Simulation summary

Task: estimate the GGA-PBEsol result for an ultrathin sheet of VPt3S3Se5 (Cm, No. 8) (1L).
Answer: highest spin moment of any atom 1.364 Bohr magnetons

Task: estimate the r²SCAN result for the (111) surface of Rh3Ni (Pm-3m, No. 221) (4.3 Å thick) (remark: doubtful: it includes the strain energy of another functional's geometry).
Answer: specific surface energy 2.04 J/m^2